Calculated properties

[HSE06-D3(BJ)//r²SCAN+rVV10 with a ωB97M-V cluster correction] α-cristobalite SiO₂(101) with single silanols (one OH per surface Si) at 4.9 per nm², reaction O-Ta(NMe2)4* + H → O-Ta(NMe2)3* + HNMe2 (ligand's removal by a hydrogen atom; following O-H* + Ta(NMe2)5 → O-Ta(NMe2)4* + HNMe2; the grafted Ta is bonded to one O of the surface), surface cell area 1.63 nm² (remark: not checked against measurements; an electron probably moves on adsorption; the surface has already gained unpaired spins): E_a (relative to the adsorbed state) = 0.38 eV